First-principles data

1. Si-terminated CaF2-type CoSi2(100) with a single Cl atom adsorbed per surface supercell, 113 Å² surface cell: r²SCAN (remark: the bare face reconstructs in this cell) mean Si-Cl bond length between added atoms and the substrate 2.12 Å